Sn$_3$Si$_3$N$_8$ [Pm, No. 6] / revTPSS / CBM effective mass 0.28 m_0
CdPbSTe [P4/mmm, No. 123], pressure: 0.5 GPa / GGA-PBE / volume change -1.079 %
CsCl-type SnSb / vdW-DF-cx / density of states within about 0.2 eV of the Fermi energy 0.595 states/eV per atom / E − E(P6/mmm) 25.96 meV/atom
CsSb$_2$Se$_4$ [P$\bar{1}$, No. 2], +2% biaxial strain parallel to (001) / PBE+D3(BJ) / calculated energy band gap 0.83 eV
TiSi4C5 [R3m] / GGA-PBEsol / V/N 10.8 Å³ per atom
GeSi$_2$O$_6$ [C2, No. 5], -1.6% [001] uniaxial strain / GGA-PBE (remark: doubtful) / reciprocal of the direction-averaged inverse hole effective mass 3.382 m_0
InAlO$_3$ [R$\bar{3}$c, No. 167], +2% biaxial strain parallel to (0001) / MACE-MPA-0 (machine-learned potential) / E(ε) − E(0) 11.56 meV/atom / mean biaxial stress (tension positive) 8.766 GPa
ellisite (Tl$_3$AsS$_3$), pressure: 4 GPa / r²SCAN / volume change -12.00 %
Co$_7$Ta$_4$Ge$_6$ [Im$\bar{3}$m, No. 229] / GGA-PBE / net magnetization 0.27 μB per atom
CrW3C2N2 [Fmm2], -1.2% biaxial strain in the (001) plane / GGA-PBE / V/N 9.7 Å³ per atom
AgSbSn$_2$O$_6$ [R3, No. 146] / GGA-PBE / formation energy from the elements -1.23 eV per atom
Ag$_2$I$_3$ [R$\bar{3}$c, No. 167] / PET-MAD-S 1.6 (machine-learned potential) / V/N 32.3 Å³ per atom
Sn2Ge2Se3Te [Pm] / GW (G0W0 from PBE) / calculated smallest direct gap 0.824 eV
cubic TiO$_2$ [Fm$\bar{3}$m, No. 225] / r2SCAN+SOC / reciprocal of the direction-averaged inverse hole effective mass 0.571 m_0; vs experiment: TiO2 (anatase, I41/amd): hole mass = 0.8 m_e
TiN / GGA-PBE / density of states within about 0.2 eV of the Fermi energy 0.422 states/eV per atom / average Fermi velocity 7.051 10⁵ m/s / G$_{Hill}$ 188.6 GPa / modulus of elasticity (Hill average) 461.8 GPa / elastic constant C$_{11}$ 578.3 GPa / elastic constant C$_{12}$ 129.8 GPa; vs experiment: shear modulus = 192 GPa (cubic), Young's modulus = 450 GPa (298 K), C11 = 625 GPa (cubic), C12 = 165 GPa (cubic)
NiCoFe$_2$ [P4/mmm, No. 123], -2.25% [100] uniaxial strain / GGA-PBEsol / net magnetization 1.72 μB per atom